First-principles data

| formula | space group | functional | mean free path at which the normalized cumulative κph reaches 0.5 at 300 K in r²SCAN+U BTE calculations [nm] | r2SCAN+U BTE 4ph share of heat-carrying phonon scattering at T = 300 K [%] |
|---|---|---|---|---|
| SnVO4 | Cmmm, no. 65 | r2SCAN+U | 33.6 | 6.0 |